Computed values

With HISS + transition-state theory with a kT/h prefactor, we obtain for non-defect Al-O bond near the interface of a-InGa₃Zn₂O₈ covered by a-Al₂O₃ (1.9 Å into the amorphous Al2O3 from interface 1, total charge 0, reaction: Al-O + H2 → Al-H + H-O) (remark: one path at one site in one model; not checked against measurements) a log10 of the zero-point-corrected forward rate per second (at 125 °C) of 2.4 and a log10 of the zero-point-corrected forward rate per second (at 400 °C) of 6.9. Calculations on the isolated neutral Ru–Bi diatomic system (lowest potential curve found, separated-atom asymptote set to zero) with scalar-relativistic Hartree-Fock (remark: not checked against measurements; lacks spin-orbit coupling, which matters here) yield an interaction energy (1.2 Å apart) of 139.5 eV, an interaction energy (1.3 Å apart) of 94.00 eV, an interaction energy (1.4 Å apart) of 63.89 eV, an interaction energy (1.5 Å apart) of 43.19 eV, an interaction energy (1.6 Å apart) of 29.06 eV and an interaction energy (1.8 Å apart) of 12.99 eV. With ωB97X-D3(BJ), we obtain for gaseous Nb(SiH3)Cl4⁻ (doublet, anion of: tetrachloro(silyl)niobium) a zero-point energy of 0.791 eV. With r2SCAN-D4/SMD//B3LYP-D4, we obtain for Si-O hydrolysis aided by H₂PO₄⁻ (aqueous, SiO₂ modeled as the cluster Si(OSiH₃)₂F-OSiH₃) (3 extra explicit H2O, [etchant] = 1 M, associative pathway) (remark: this method missed its lab check) a Gibbs energy of the fourth transition state relative to the separated reactants (Si-O breaks, 25 °C) of 51.5 kJ/mol and a Gibbs energy of the product complex relative to the separated reactants (25 °C) of 25.3 kJ/mol. With GGA-PBEsol, we obtain for the band of the O-H stretch of OH bonded to Si (2 modes per cell) at the reacting site before the step Hf-O-H* + ZrCl4 → Hf-O-ZrCl3* + HCl (earlier: HfCl4 binds at O-H and loses Cl as HCl, then H2O replaces the grafted group's Cl with OH, releasing HCl (three times)) on α-cristobalite SiO2(101) with 4.9 single silanols per nm² (1.6 nm² cell) a mean length of the stretching bonds of 0.976 Å. With RPBE//r2SCAN+rVV10, we obtain for the etch reaction AlF3(s) + HI(g) → AlF2I(g) + HF(g) of bulk solid AlF₃ [R-3c] (remark: only r2SCAN+rVV10 has a lab check's verdict) an overall reaction energy per atom removed of 2.09 eV. Calculations on the dissociation of adsorbed Si₃H₈ into adsorbed SiH₃SiH₂SiH₂ and H on Si/Ti-terminated C54 TiSi₂(131) (a < b < c setting) with harmonic transition-state theory on RPBE//rev-vdW-DF2 (remark: a bond is so stretched that an adsorbate may be little more than its pieces; it probably has a faster way to split) yield a log10 of the backward rate constant in s⁻¹ (300 °C, per site at unit coverages) of 6.8. With r²SCAN, we obtain for As on Si's site next to interstitial O in diamond cubic Si [Fd-3m] (charge +1, Cs symmetry, local vibrational mode: the highest of 2, an asymmetric Si-O-Si stretch) a harmonic wavenumber of 1143 cm-1, a harmonic wavenumber (64-site cell, one k-point) of 1137 cm-1 and a harmonic wavenumber (¹⁸O in place of ¹⁶O at the defect's O) of 1091 cm-1. Calculations on the gas-phase dissociation SnMe(SiH3) → SnMe + SiH3 with B2GP-PLYP-D3(BJ)//ωB97X-D3(BJ) (remark: not checked against measurements) yield a bond dissociation energy at 0 K of 2.20 eV. With HSE06 (relaxed in HSE06), we obtain for an O vacancy holding one H in amorphous In-Ga oxide (In:Ga = 1:5) (avg. over sites) (remark: a learned potential made the glass; not checked against measurements) a reaction energy per H of filling the vacancy from H2 gas (negative if favourable) (charge 0 when empty and +1 when filled, Fermi level at the conduction band minimum) of 0.02 eV and a reaction energy per H of filling the vacancy from H2 gas (negative if favourable) (charge +2 when empty and +1 when filled, Fermi level at the conduction band minimum) of -0.96 eV. Calculations on the first transition state in the aqueous cleavage of the Si-H bond of Si(SiH3)3-H (a cluster model of silicon) by H2F3⁻ (3 further explicit waters, etchant at 1 mol/L, associative path; at this point: Si-F forms and 3 H transfers) with ωB97M-V/SMD//B3LYP-D4 yield a Si-H Wiberg bond order (bond to the leaving group) of 0.89, an intrinsic atomic orbital charge on the central Si of 0.31 e, an intrinsic atomic orbital charge on the leaving H of -0.16 e and a Si-F Wiberg bond order (forming bond) of 0.24. With rev-vdW-DF2, we obtain for an ordered monolayer of the carboxylic acid C13H10O2 (R-COOH → RCOO* + H*, R = biphenyl-4-yl, H* on a surface anion) on bare monoclinic HfO₂(1̄11) substrate (molecules packed at 2.29 per nm², 1 to a cell) (remark: this kind of calculation missed its lab check) a monolayer thickness (from the uncoated surface's top atom to the molecules', not counting H) of 6.2 Å. With LAK on r2SCAN geometries, we obtain for F-43m SiGe with [Ga_Si] = 1.5×10²¹ cm⁻³ (6.25% of Si sites) (ordered alloy supercell, periodic charge-neutral doping, pristine r2SCAN lattice constants, SOC not included) (remark: not checked against measurements) a shift of the valence band edge on doping (aligned at the host's cores) of 0.213 eV, a spectral weight kept by the valence band edge of 94 %, a share of the valence band edge on Ga of 6.1 %, a shift of the conduction band edge on doping (aligned at the host's cores) of 0.114 eV, a spectral weight kept by the conduction band edge of 98 % and a share of the conduction band edge on Ga of 2.3 %. Calculations on an O atom (bonded to 2 In and 2 Zn; 3.32 Å from the defect) at an O vacancy (charge 0; the missing O was bonded to 2 In and 1 Zn; nearest metals In at 1.6 Å, In at 1.7 Å, Zn at 2.2 Å, Ga at 3.2 Å and Zn at 3.3 Å) in low-density non-crystalline InGaZnO₄ (mass density 5.24 g/cm³) with LAK on r2SCAN geometries (remark: such values missed their lab check; a learned potential made the glass) yield a quadrupole coupling C_Q of ¹⁷O of -3.32 MHz. With rev-vdW-DF2, we obtain for the reaction cyclo[CH(CH(CH3)2)CH2CH2CH(CH3)CH2CH2]* → cyclo[C(CH(CH3)2)CH2CH2CH(CH3)CH2CH2]* + H* on Ru(0001) a C-H distance in the transition state (breaking bond) of 1.65 Å, a magnitude of the transition state's imaginary frequency (rigid slab) of 928 cm-1, a net Bader charge on the adsorbate in the transition state of -0.07 e and a zero-point correction to the forward barrier of -0.18 eV. With r²SCAN, we obtain for Al replacing Si in β-Si₃N₄ a Bader charge of the Al atom (defect charge 0) of 2.53 e and a Bader charge of the Al atom (defect charge -1) of 2.53 e.